Computed values

* amorphous HfO2 with 6.7 OH per nm², reaction O-H* + HfCp2Cl2 → O-Hf(C5H5)2Cl* + HCl (HfCp2Cl2 = dichlorobis(cyclopentadienyl)hafnium) at a full inhibitor layer of bis(dimethylamino)dimethylsilane (bound by SiMe2(NMe2)2 + H* → SiC4H12N* + C2H7N; 1.7 per nm²), less one molecule per cell,, 1.19 nm² cell, gas at 10 Pa: transition-state theory on ωB97M-V//r²SCAN+rVV10 (remark: not checked against measurements; from a constrained structure, not a true saddle; one patch of a glass that a learned potential made; with estimated vibrations) Arrhenius E_a of the reaction from the adsorbed state at 250 °C 1.50 eV, log10 of the rate constant from the adsorbed state in s⁻¹ at 250 °C -1.1, log10 of the probability of reaction per gas-surface collision at 250 °C -5.7
* Mo(110) at zero adsorbate coverage, etch step NF3(g) → F (on 3 Mo) + NF2 (on 1 Mo) (NF3 breaking its N-F bond), 1.12 nm² cell: rev-vdW-DF2//r²SCAN+rVV10 (remark: not checked against measurements) ΔE_ads before reaction (negative if bound) -0.40 eV, energy change from the separated reactants to the product -4.13 eV
* polar orthorhombic (Pca21) Hf0.5Zr0.5O2 with S on 3.12% of the anion sites, stress-free, one quasi-random Hf16Zr16O62S2 cell, uniform polarization reversal with oxygen crossing the cation planes, through Pbcm: r2SCAN meta-GGA (remark: not checked against measurements) ΔE_sw (switching barrier) 112.5 meV per formula unit, energy offset of the reversed-polarization state from the starting state, without dopant migration 1.3 meV per formula unit, ferroelectric polarization P_s along c, half of the total reversal 2P_s 61.0 μC/cm2
* amorphous InGaZnO₄ (a-InGaZnO₄), Ga atom (with a share of the trapped electrons; neighbours O at 1.85, 1.90 and 1.93 Å; nearest metal In at 2.91 Å; 3.12 Å from the defect) at an O vacancy holding one H (charge -1; as H on metal; the missing O was bonded to 2 In and 1 Ga; nearest metals In at 1.9 Å, In at 2.5 Å, Ga at 3.1 Å, Ga at 3.7 Å and Ga at 3.8 Å): LAK on r²SCAN geometries (remark: such values missed their lab check; a learned potential made the glass; it may ionize in a larger cell; metals trap two of the electrons, and in HSE06 such forms are almost never as stable as charge +1) ⁷¹Ga QCC (C_Q) 10.9 MHz, electric-field-gradient (EFG) asymmetry η 0.73
* α-cristobalite SiO₂(101) with 4.9 Q3 silanols (single Si-OH) per nm², reaction O-Si(nPr)(OMe)2* + H2O + H2O → O-Si(nPr)(OH)(OMe)* + MeOH + H2O (co-reactant's ligand exchange; following O-H* + Si(nPr)(OMe)3 → O-Si(nPr)(OMe)2* + MeOH; the grafted Si is bonded to one O of the surface), 1.63 nm² cell: transition-state theory on rev-vdW-DF2//r²SCAN+rVV10 (remark: r2SCAN+rVV10 missed its lab check on barriers) log10(k/s⁻¹) from the adsorbed state at 100 °C -6.3, log10(k/s⁻¹) from the adsorbed state at 200 °C -2.6, log10(k/s⁻¹) from the adsorbed state at 300 °C -0.1, log10(k/s⁻¹) from the adsorbed state at 400 °C 1.6
* clean m-ZrO₂(001): PBEsol ΔSCF on r²SCAN+rVV10 geometries (remark: its lab check passed, but had no case like this; the surface is metastable, as it has a lower form; its calibration, in a metal, may not carry over) Zr 3d5/2 core-level binding energy of an interior atom about 5 Å below the surface (relative to vacuum, calibrated against one experimental peak) 186.89 eV
* H-covered Cu(100) at a coverage of 11.8 H atoms/nm², starting from the clean surface, 1.01 nm² cell: r²SCAN+rVV10 Q_Bader (mean, before modification) of surface Cu that ends up bonded to 2 added H -0.02 e, Q_Bader (mean, after modification) of surface Cu bonded to 2 added H 0.20 e, average backbond length to Cu before the modification for surface Cu bound to 2 of the added H (intact backbonds only) 2.499 Å, mean interatomic distance along intact Cu–Cu back bonds in the modified surface, for surface Cu binding 2 added H 2.588 Å
* rock-salt TiC (Fm-3m): rev-vdW-DF2 (remark: not checked against measurements) Gibbs free energy of formation at 200 °C (harmonic approximation) -0.930 eV/atom, Gibbs free energy of formation at 300 °C (harmonic approximation) -0.925 eV/atom, Gibbs free energy of formation at 400 °C (harmonic approximation) -0.920 eV/atom
* a-Si₃N₄ surface bearing 4.3 NH₂ groups and 4.3 NH groups per nm², reaction [C5H7O2]* + Ru(dmbd)(CO)3 → [C5H7O2]Ru(dmbd)(CO)2* + CO (Ru(dmbd)(CO)3 = tricarbonyl(2,3-dimethylbutadiene)ruthenium) at a full inhibitor layer of acetylacetone (enol) (bound by Hacac + NH2* → C5H7O2* + NH3; 3.4 per nm²), 1.16 nm² cell, gas at 10 Pa: transition-state theory on r²SCAN+rVV10 (remark: not checked against measurements; its edge-sharing tetrahedra may be unusually reactive; one patch of a glass that a learned potential made; the slab has a lower form; with estimated vibrations) E_a for desorption of the gaseous product (Arrhenius, 250 °C) 0.21 eV, log10 of the prefactor of desorption of the gaseous product in s⁻¹ at 250 °C 12.6, log10 of the first-order rate constant for desorption of the gaseous product in s⁻¹ at 250 °C 10.6
* Cu2Cd Laves phase (P63/mmc): r²SCAN + SOC (remark: not checked against measurements) spin-summed Fermi surface area 32.1 Å⁻², average Fermi velocity 9.45 ×10⁵ m/s, N(E_F) 0.338 states/(eV atom)
* Pca2_1 ZrO₂:Mo with 6.25% Mo and 3.12% charge-compensating vacancies, both on the cation sublattice, stress-free, one quasi-random Zr29Mo2O64 cell: r²SCAN+rVV10 mean strain-clamped static permittivity, electronic plus ionic 27.2, ε_11^S (static, a = long axis) 23.4, low-frequency dielectric constant along [010], clamped cell 27.4, ε_33^S (static, polar axis c) 30.8
* Zn adatom on free-standing graphene with a divacancy: rev-vdW-DF2 on r²SCAN+rVV10 geometries (remark: not checked against measurements) through-plane migration barrier across the sheet from the deepest site 2.76 eV
* MoSi2 (I4/mmm), free-standing 0.59 nm thick (101) film, 6 atomic layers, both faces Si-terminated and cut 0.99 Å above the next Mo layer, with 7.4 F atoms/nm² adsorbed in an ordered layer on the top face, 300 K, current along [1-1-1]: r2SCAN meta-GGA (remark: not checked against measurements) ballistic conductance per unit width at E − E_F = -0.2 eV 2.23 G₀/nm, ballistic conductance per unit width at E − E_F = -0.1 eV 2.61 G₀/nm, ballistic conductance per unit width at E − E_F = +0.1 eV 2.78 G₀/nm, ballistic conductance per unit width at E − E_F = +0.2 eV 2.43 G₀/nm
* cyclo[CH(SiH₂)CHCHCHCH] ring on the Ru/Si termination of CsCl-type RuSi(110): rev-vdW-DF2 longest C-C bond length in the adsorbate 1.52 Å
* Ag (Fm3̄m), diffusion of the Zr_Ag-v_Ag complex, path: the lowest for long-range travel: RPBE migration barrier 0.72 eV
* amorphous WO3 with 4.1 OH per nm² (a model of tungsten's native oxide), reaction MoCl5 → MoCl4* + Cl* at a full inhibitor layer of butanethiol (bound by BuSH + OH* → C4H9S* + H2O; 4.1 per nm²), less one molecule per cell,, 1.46 nm² cell: optB88-vdW//r²SCAN+rVV10 (remark: not checked against measurements; a product has no bond to the surface, and might desorb; one patch of a glass that a learned potential made) ΔE, separated reactants → adsorbed products -1.43 eV
* bare C54-TiSi2(001), C atom (bonded to 2 C and N) of intact adsorbed aniline, coverage 0.64 per nm²: RPBE ΔSCF on r²SCAN+rVV10 geometries (remark: its lab check passed, but had no case like this; the thin slab distorts; the surface is metastable, as it has a lower form; a bond of the surface opens) C 1s core-level binding energy (CLBE, Fermi-level reference, aligned to one measured peak) 285.85 eV
* Si DB (back bonds: 2 Ge, 1 O) near the HfO₂/SiO₂/Si₀.₇₅Ge₀.₂₅(001) interface (Si₀.₇₅Ge₀.₂₅ pseudomorphic to Si), 0.4 Å into the Si0.75Ge0.25 from interface 4, the lower (001) face of Si0.75Ge0.25 against SiO2, total charge 0, reaction: Si-H → bare Si + H in a nearby bond: RPBE + transition-state theory with a kT/h prefactor (remark: one path at one site in one model; the bonds that change differ from those named; the same calculation in HSE06 missed its lab check) log10 of the ZPE-corrected forward rate constant in s⁻¹ at 125 °C -18.9, log10 of the ZPE-corrected forward rate constant in s⁻¹ at 400 °C -5.7, log10 k_−1 (k_−1 in s⁻¹, reverse step, ZPE-corrected) at 125 °C 0.4, log10 k_−1 (k_−1 in s⁻¹, reverse step, ZPE-corrected) at 400 °C 5.7
* dissociative electron attachment to gas-phase Ru(NH₂)₃ producing Ru(NH₂)₂⁻ and NH₂: r²SCAN-D4//ωB97X-D3(BJ) (remark: not checked against measurements; a structure keeps a stray imaginary mode) thermochemical reaction threshold ΔE(0 K) 2.27 eV
* hexagonal GaN, Cr_Ga, net spin 2 μB at charge +1 and 3 μB at charge 0: DD-r²SCAN + one-dimensional multiphonon theory with HSE06 coupling (remark: other routes probably dominate; such values missed their lab check badly, and real capture can be far faster) electron capture cross section by direct multiphonon emission at 300 K for the defect in charge state +1 4.9e-18 cm²
* electron-induced cleavage of a free Si₃Cl₈ molecule into neutral Si(SiCl₃)Cl₂, the SiCl₃⁺ fragment ion and 2 outgoing electrons, parent molecule: octachlorotrisilane: B2GP-PLYP-D3(BJ)//ωB97X-D3(BJ) (remark: not checked against measurements) thermochemical reaction threshold ΔE(0 K) 11.05 eV
* the transition state of the gas-phase ligand exchange Ga(CH3)3 + Si2H6 → GaH(CH3)2 + CH3SiH2SiH3, singlet path: ωB97X-D3(BJ) breaking Ga–C bond length 2.16 Å, MBO(Ga–C) for the breaking bond 0.54, breaking Si–H bond length 1.69 Å, MBO(Si–H) for the breaking bond 0.45, d(Ga–H) of the forming bond 1.68 Å, Mayer bond order of the forming Ga-H bond 0.44
* wurtzite AlN (P63mc), P on N's site, charge +3, spin 1/2, about C1 symmetry, nucleus: Al with 4 N at 1.87 to 2.01 Å, 3.06 Å from the atom with the most spin: PBEsol on HSE06 geometries (remark: a lower, rearranged state exists; the isotropic part lacks core polarization) isotropic hyperfine parameter a for ²⁷Al 13.2 MHz, ²⁷Al anisotropic hyperfine constant b (A∥ = a + 2b) 1.84 MHz
* elementary step cyclo[CH₂CH₂CHCHCH]* → CpH* + H* over Rh(211): optB88-vdW//rev-vdW-DF2 (remark: the same calculation in rev-vdW-DF2 missed its lab check) activation barrier relative to the adsorbed reactant 0.30 eV
* bare (0001) face of cobalt, Mo(C6H6)2 adsorbed, 0.84 nm² cell: transition-state theory on rev-vdW-DF2//r²SCAN+rVV10 (remark: this method missed its lab check on desorption; a structure isn't fully relaxed; crowded by its periodic images; the adsorbed molecule has a nearly broken bond) E_a(molecular desorption, 250 °C) in the Arrhenius rate law 2.17 eV, log10 k_des (k_des in s⁻¹) for desorption of the intact molecule at 150 °C -9.0, log10 k_des (k_des in s⁻¹) for desorption of the intact molecule at 250 °C -4.0, log10 k_des (k_des in s⁻¹) for desorption of the intact molecule at 350 °C -0.7, log10 k_des (k_des in s⁻¹) for desorption of the intact molecule at 450 °C 1.7
* clean (110) facet of rutile-structured TiO₂, reaction Ti* + Hhfac(g) → Ti(hfac)* + H* (on O) at a top Ti atom (originally bonded to 5 O), 1.15 nm² cell: ωB97M-V//r²SCAN+rVV10 (remark: not checked against measurements; sensitive to the slab's thickness) reaction energy of ligand uptake -2.34 eV
* beta-Ga₂O₃ (C2/m), Bi_Ga, on the 4i site with 6 O neighbours at a mean 2.00 Å, with the pure elements as reservoirs: rev-vdW-DF2 with HSE06 band edges (remark: not checked against measurements) midgap formation energy 3.48 eV, thermodynamically stable charge state at E_F = E_VBM + E_g/2 0.00 e
* gaseous CoCl2(NH3): PBE0-D3(BJ) energy of the broken-symmetry doublet relative to the quartet 76.3 kJ/mol
* HfZrO4 (Pc), Al on Zr's site next to a vacancy of O, an ordered alloy, in its lowest form at each charge: DD-r²SCAN (remark: not checked against measurements) lowest principal elastic dipole moment at charge +1 and E_F = E_v (positive sign: defect expands the lattice) -8.5 eV, intermediate principal double-force moment of the defect (elastic dipole, positive = expansive), charge +1, Fermi level at the top of the valence band -1.1 eV, elastic dipole tensor, max. principal value (q = +1, E_F at VBM, > 0 for expansion) 5.4 eV
* adsorbate-free Ru (0001) facet, Si atom (in CH3Cl2Si; bonded to C and 2 Cl, and to Ru of the surface) of reacted SiMeCl3 (split into CH3Cl2Si (on Ru) and Cl (on Ru)), coverage 0.99 per nm²: r²SCAN+rVV10 (remark: other products may be lower) length of the Si–C bond 1.86 Å, length of the Si–Cl bond 2.20 Å, Si(adsorbate)-Ru(surface) bond distance 2.30 Å, z coordinate relative to the highest non-hydrogen atom of the slab without adsorbate 2.2 Å
* zinc-blende InP, Mo_In, charge +1, 2 unpaired electrons, no free-carrier scattering, 1e20 defects/cm³: r²SCAN + T-matrix and Boltzmann transport (remark: this method missed its lab check on dopants that give free carriers; leaves out scattering by the defect's spin or reorientation) κ_lat at 300 K with the defects modeled as pure mass disorder 58.3 W/(m·K)
* Ru₄Al₃B₂ (P4/mmm), r2SCAN structure: HSE06 + Boltzmann transport with a constant relaxation time (remark: the same calculation in r2SCAN missed its lab check on Hall coefficients for a constant mean free path; the mean Hall coefficient's sign depends on the scattering that is assumed; so anisotropic that a polycrystal's value can lie far from the mean) 295 K ordinary Hall coeff. (low field, B along a, − for electrons, + for holes) 3.09 ×10⁻¹⁰ m³/C, R_H (ordinary, B → 0, B ∥ c, T = 295 K, negative if electron-like) 5.25 ×10⁻¹⁰ m³/C, ordinary R_H at 295 K (low-field limit, directional average, negative if electron-like) 3.81 ×10⁻¹⁰ m³/C